Calculated properties

Ni3Si (Pm-3m), interstitial N by DFT (PBEsol) (remark: not checked against measurements) => formation energy relative to that of N's most stable site (extreme Ni-rich limit, where a native defect costs no energy) 0.00 eV, formation energy relative to that of N's most stable site (extreme Si-rich limit, where a native defect costs no energy) 0.00 eV, formation energy relative to that of N's most stable site (chemical potentials midway between their two extremes) 0.00 eV
cadmium telluride (F-43m), in tension along [100], other stresses relaxed by DFT (r2SCAN) => transverse strain (along [010], at 15% tensile strain) -5.3 %, transverse strain (along [010], at 17.5% tensile strain) -6.0 %, transverse strain (along [010], at 20% tensile strain) -6.6 %, transverse strain (along [010], at 22.5% tensile strain) -7.2 %, transverse strain (along [010], at 25% tensile strain) -7.7 %, transverse strain (along [010], at 27.5% tensile strain) -8.2 %
the aqueous oxidation of the Si-Si bond of Si(SiH3)2(OH)-SiH3 (a cluster model of silicon) by H2O2, 1 further explicit water, etchant at 1 mol/L, multistep oxidation by r²SCAN-D4/SMD//B3LYP-D4 (remark: this method missed its lab check) => Gibbs energy barrier at 25 °C (largest rise from the reactants or any minimum reached first) 101.6 kJ/mol, log10 of the Eyring rate per bond in s⁻¹ (25 °C, 1 mol/L of etchant) -5.0
bare Mo(110), reaction MoO2Cl2 → MoOCl2* + O* at a full inhibitor layer of aniline (bound by aniline → C6H6N* + ½ H2; 2.6 per nm²), 1.54 nm² cell by optB88-vdW//r²SCAN+rVV10 (remark: not checked against measurements; the adsorbed precursor is ionized, so this holds only at about one per cell; the inhibitors move aside, over an unknown barrier) => activation barrier (from the adsorbed state) 0.59 eV
Cu2O(100) with 5.6 bridging OH/nm² (model of native copper oxide), reaction Ru(tmm)(CO)3 → Ru(tmm)(CO)2* + CO (Ru(tmm)(CO)3 = tricarbonyl(trimethylenemethane)ruthenium) at a full inhibitor layer of acetic acid (bound by AcOH + OH* → C2H3O2* + H2O; 5.6 per nm²), less one molecule per cell,, 1.43 nm² cell by r²SCAN+rVV10 (remark: not checked against measurements) => transition-state energy (relative to the separated reactants) 1.48 eV, activation barrier (from the adsorbed state) 2.18 eV, shift of the transition-state energy by the inhibitor (inhibited less uninhibited surface, each at its best site) 1.01 eV, reaction energy (from the separated reactants to the adsorbed products) 1.07 eV, reaction energy (from the separated reactants to the separated products) 1.27 eV
O vacancy near the amorphous-Al2O3/bixbyite-In2O3(001) interface, 1.2 Å into the amorphous Al2O3 from interface 1, total charge +2, reaction: H in the O vacancy + H on a nearby anion → the vacancy + H2 by DFT (r2SCAN) (remark: one path at one site in one model; the reactants have a lower arrangement; only H's modes are counted; not checked against measurements) => zero-point correction to the forward barrier (with hydrogen) -0.151 eV, zero-point correction to the forward barrier (with deuterium) -0.107 eV, zero-point correction to the reverse barrier (with hydrogen) -0.053 eV, zero-point correction to the reverse barrier (with deuterium) -0.038 eV, zero-point correction to the reaction energy (with hydrogen) -0.098 eV, zero-point correction to the reaction energy (with deuterium) -0.069 eV
low quartz (silica), Cu(i) defect, charge 0, spin 1/2, about C2 symmetry, nucleus: Cu with 2 O at 2.15 to 2.16 Å and 1 Si at 2.33 Å, part of the defect and with the most spin by hybrid DFT (HSE06) (remark: this charge is never the stable one) => net spin on the atom (in its Voronoi cell) 0.354 electrons, net s spin on the atom (in its PAW sphere) 0.143 electrons, net p spin on the atom (in its PAW sphere) 0.022 electrons, net d spin on the atom (in its PAW sphere) -0.050 electrons
parallel bilayer of GaSe-type AlTe on InSe in AbbA BccB stacking, sites lettered from the bottom, anions in capitals, strained to a common lattice by r²SCAN+rVV10 (remark: not checked against measurements) => interlayer spacing between the facing atomic planes 3.351 Å, electrostatic potential step (vacuum above minus below) 98.3 mV, interlayer shear mode of rigid layers 12.8 cm-1, interlayer breathing mode of rigid layers 23.3 cm-1, electron transfer from the lower layer to the upper -2.25 ×10¹² cm⁻²
Zr9Ni11 (I4/m), r2SCAN structure by DFT (r2SCAN) => product ρλ of resistivity and mean free path (constant mean free path, along a) 25.0 ×10⁻¹⁶ Ω m², product ρλ of resistivity and mean free path (constant mean free path, along c) 26.1 ×10⁻¹⁶ Ω m², product ρλ of resistivity and mean free path (constant mean free path, from the conductivity's mean over directions) 25.3 ×10⁻¹⁶ Ω m²
amorphous InGaZnO4 (a-InGaZnO4), O atom (bonded to 1 In, 1 Ga and 1 Zn; 2.73 Å from the defect) at an O vacancy (charge +2; the missing O was bonded to 2 In and 1 Zn; nearest metals In at 2.0 Å, In at 2.1 Å, Zn at 2.8 Å, Zn at 3.5 Å and Ga at 3.6 Å) by DFT (r2SCAN) (remark: not checked against measurements; a learned potential made the glass; includes a lasting rearrangement of the glass; without the cell's charged background, about 0.2 eV higher per unit of positive charge; with the core hole its sign may differ) => initial-state O 1s binding-energy shift (relative to its element's mean in the defect-free film) -0.57 eV, initial-state O 1s binding-energy shift (relative to the same atom without the defect) 0.38 eV
second intermediate in the aqueous oxidation of the Al-Sb bond of Al(OH)2(H2O)-SbH2 (a cluster model of AlSb) by H2O2, 3 further explicit waters, etchant at 1 mol/L, multistep oxidation; at this point: with the bond whole and a new group other than water on the metal by ωB97M-V/SMD//B3LYP-D4 => Al-Sb Wiberg bond order (bond to the leaving group) 0.90, intrinsic atomic orbital charge on the central Al 1.23 e, intrinsic atomic orbital charge on the leaving Sb -0.04 e
a 3-atom Cu cluster on Si(100)-(2×1), with one Cl on each dimer atom, lowest form found, unreacted with the surface by DFT (PBEsol) (remark: the same calculation in r2SCAN+rVV10 missed its lab check; an atom lies within the surface; rests on an intact structure that is metastable against reacting with the surface; the flat form isn't level) => binding energy per atom against isolated adatoms (positive if bound) 0.42 eV, energy to detach one atom as an isolated adatom 0.93 eV, energy per atom relative to the bulk metal 1.16 eV, binding energy per atom against free atoms (positive if bound) 2.92 eV
magnesium oxide (Fm-3m), Co(Mg) defect, charge +1, no free-carrier scattering, 1e20 defects/cm³ by PBEsol (partly with r²SCAN force constants) + T-matrix and Boltzmann transport (remark: the same calculation in r2SCAN missed its lab check on dopants that give free carriers; the defect's scattering is probably a little low) => lattice thermal conductivity at 300 K (free paths limited by boundaries to 20 nm) 18.0 W/(m K), lattice thermal conductivity at 300 K (free paths limited by boundaries to 100 nm) 28.6 W/(m K), lattice thermal conductivity at 300 K (free paths limited by boundaries to 1000 nm) 38.2 W/(m K)
reaction ScFCl2(g) → ScCl2(g) + F(g) by PBE0-D3(BJ)//ωB97X-D3(BJ) (remark: not checked against measurements) => bond dissociation energy at 0 K 6.69 eV
polar orthorhombic (Pca21) HfO2 with Ca on 3.12% of the cation sites and compensating vacancies on 1.56% of the O sites, (111) film at 0% biaxial strain, one quasi-random Hf31CaO63 cell, single domain, axis 1 the long one and 3 along the polarization as counted from fluorite by DFT (PBEsol) (remark: not checked against measurements) => elastic constant C44 86 GPa, elastic constant C55 84 GPa, elastic constant C66 120 GPa
4H-silicon carbide, Ag(C) defect, 4H polytype, hexagonal (h) C site, charge +3, no free-carrier scattering, 1e20 defects/cm³, averaged over directions by r²SCAN + T-matrix and Boltzmann transport (remark: this method missed its lab check on dopants that give free carriers; the defect's scattering is probably a little low) => lattice thermal conductivity at 300 K (with only the defect's force-constant change) 181 W/(m K)
Sn_Ga with added H near the a-HfO2/a-InGaZnO4 interface, 2.9 Å into the amorphous InGaZnO4 from interface 1 by DFT (r2SCAN) (remark: one site in one model; not checked against measurements) => binding energy (positive if bound) relative to interstitial H 5.8 Å into the amorphous InGaZnO4 (Fermi level at the VBM of amorphous InGaZnO4) -0.31 eV, binding energy (positive if bound) relative to interstitial H 5.8 Å into the amorphous InGaZnO4 (Fermi level at mid-gap of amorphous InGaZnO4) -0.31 eV, binding energy (positive if bound) relative to interstitial H 5.8 Å into the amorphous InGaZnO4 (Fermi level at the CBM of amorphous InGaZnO4) -0.31 eV
surface step cyclo[CCHCHCHCH]* → cyclo[CCCHCHCH]* + H* on the Al-terminated θ-CuAl2(001) surface by optB88-vdW//rev-vdW-DF2 (remark: the same calculation in rev-vdW-DF2 missed its lab check; the surface itself rearranges) => activation barrier from the adsorbed reactant 1.24 eV
the Σ41 (910)[001] symmetric tilt grain boundary in fcc Rh by DFT (r2SCAN) (remark: this method missed its lab check) => grain boundary energy 1.467 J/m², excess volume per area 0.24 Å
TiO2 with a rutile-type crystal structure, (100) film strained 25% of the way to the lattice of RuO2, space group Pnn2 by DFT (PBEsol) (remark: not checked against measurements) => strain energy relative to the stress-free cell 6.2 meV per formula unit, mean in-plane stress (positive if tensile) 1.9 GPa, strain imposed on the film's plane through the basal lattice constant (positive if tensile) -0.69 %, strain imposed on the film's plane through lattice constant c (positive if tensile) 1.31 %
gaseous InMe2(NH3), name: amminedimethylindium by ωB97M-V without VV10//ωB97X-D3(BJ) => dipole moment 4.12 D
gas-phase dissociation Zn(OH)(dmap) → Zn(OH) + dmap, dmap: 1-dimethylamino-2-propoxo by ωB97M-V//ωB97X-D3(BJ) (remark: not checked against measurements) => bond dissociation energy at 0 K 4.24 eV
the gas-phase dissociation TeOBr → TeO + Br by PBE0-D3(BJ)//ωB97X-D3(BJ) (remark: not checked against measurements) => bond dissociation energy at 0 K 2.14 eV
GaAs (F-43m), 90° Shockley partial, Burgers vector 1/6⟨112⟩, line along ⟨110⟩, glide plane (111), core structure: glide set, with the double-period reconstruction, dipole array with cores 20 Å apart by DFT (r2SCAN) (remark: the same calculation in HSE06 missed its lab check) => highest filled level above the bulk valence band (over both cores, with a bulk gap of 0.96 eV) 0.20 eV, lowest empty level above the bulk valence band (over both cores, with a bulk gap of 0.96 eV) 0.82 eV
(10-10)-plane 180° domain wall of wz-AlN, the zigzag inversion boundary IDB*, at +2% biaxial strain across the polar axis by DFT (PBEsol) (remark: not checked against measurements) => wall energy 226.5 mJ/m², barrier for the whole wall to move one step 390.2 mJ/m², change in polarization across the wall 247.8 μC/cm²
PH surface species on an MoSi2(112) slab (tetragonal, Si-terminated) by rev-vdW-DF2 (remark: this method missed its lab check) => formation energy (against PH3(g) and H2(g)) -0.86 eV
H-terminated Si(001)-(2×1) apart from the reaction site, with one Ge atom in the nearest equivalent top-layer site not bonded to the reaction site, reaction SiHCl3(g) → SiHCl2* + Cl* (dissociative adsorption) at the two atoms of one dimer (bare Si and bare Si), 2.36 nm² cell by transition-state theory on HSE06-D3(BJ)//r²SCAN+rVV10 with a ωB97M-V cluster correction (remark: r2SCAN+rVV10 missed its lab check on barriers) => log10 of the rate of crossing the barrier in s⁻¹ (from the gas at 1 Torr, per free site, 400 °C) 2.7, log10 of the rate of crossing the barrier in s⁻¹ (from the gas at 1 Torr, per free site, 600 °C) 2.4, log10 of the rate of crossing the barrier in s⁻¹ (from the gas at 1 Torr, per free site, 800 °C) 2.3, log10 of the rate of crossing the barrier in s⁻¹ (from the gas at 1 Torr, per free site, 1000 °C) 2.2, log10 of the rate constant of crossing the barrier in s⁻¹ (from the adsorbed state, 400 °C) 10.3, log10 of the rate constant of crossing the barrier in s⁻¹ (from the adsorbed state, 600 °C) 10.6
unsupported (011) nanosheet comprising 8 cationic layers of orthorhombic Pca21-HfO2, polar axis c, at +1.5% biaxial strain, bare by HSE06 on r²SCAN+rVV10 geometries (remark: not checked against measurements) => energy of the equally strained crystal that it was cut from relative to the bulk monoclinic (P21/c) phase without strain 87.7 meV per cation
β-Si3N4(0001) with 6.0 OH and 6.0 NH per nm², carrying the product of O-H* + Ru(tmm)(CO)3 → O-Ru(CO)3(tmm·H)*, H2 adsorbed, 1.50 nm² cell by r²SCAN+rVV10 (remark: not checked against measurements; the slab has a lower form) => molecular adsorption energy (negative if bound) -0.08 eV
amorphous In-Ga-Zn oxide (In:Ga:Zn = 1:3:6), O atom (neighbours Ga at 1.81 Å (which has 3 O), Zn at 1.87 Å (4 O), Zn at 1.91 Å (4 O); 2.89 Å from the defect) at an O vacancy (charge +1; the missing O was bonded to 2 Ga and 2 Zn; nearest metals Ga at 1.8 Å, Zn at 2.2 Å, Zn at 2.4 Å, Ga at 3.0 Å and Zn at 3.1 Å) by DFT (r2SCAN) (remark: a learned potential made the glass; it may ionize in a larger cell; this form is never the stable one in HSE06) => net s spin on the atom (in its PAW sphere) 0.008 electrons, net p spin on the atom (in its PAW sphere) 0.038 electrons
unsupported (011) nanosheet comprising 8 cationic layers of orthorhombic Pca21-Hf0.5Zr0.5O2, polar axis c, Hf and Zr in alternate planes, 1×2 cell, with 1 × (OH⁻ added on the positive face and H⁺ added on the negative face) per 75 Å² cell by r²SCAN on r²SCAN+rVV10 geometries (remark: not checked against measurements; sensitive to the arrangement of H) => vacuum level at the polarization's positive face minus that at its negative face -0.64 eV
gas-phase dissociative ionization e⁻ + Zr(MeCp)Me(OMe) → Zr(MeCp)Me⁺ + OCH3 + 2 e⁻ by B2GP-PLYP-D3(BJ)//ωB97X-D3(BJ) (remark: not checked against measurements) => thermochemical threshold energy at 0 K 10.85 eV